DFT (r2SCAN) gives the (101) surface of BaLaSiO3N (Pnma) an adsorption energy of whole H2 in r2SCAN of -0.11 eV.

DFT (r2SCAN) gives K2ZnTe2 (Ibam) a shear modulus of 9 GPa and a Young's modulus of 24 GPa.

DFT (r2SCAN) gives stannite Ag2CdGeSe4 (I-42m) a bulk modulus of 53 GPa.

DFT (r2SCAN) gives Zr6Si2B (P-62m) a formation energy of -0.66 eV/atom.

DFT (r2SCAN) predicts that LiFe3Rh4 (Im-3m) has a formation energy of -0.25 eV/atom.

DFT (r2SCAN) gives Mo5As2P4 (R3m) a formation energy of -0.54 eV/atom.

DFT (r2SCAN) predicts that CsTa2S4 (0 1 0) (Pmmn) has a surface energy of 0.30 J/m2.

DFT (r2SCAN) gives Ti5CuAl3 (P63/mcm) a formation energy of -0.28 eV/atom.